Ba2ZnN2 (I4/mmm) | derived from AMSET without the carriers' screening of phonons (r2SCAN's bands fitted to HSE06's, with spin-orbit coupling), and from the phonons' Boltzmann equation (r2SCAN) | ZT_max (n-type, T = 600 K, κph scaled from 300 K): 0.2267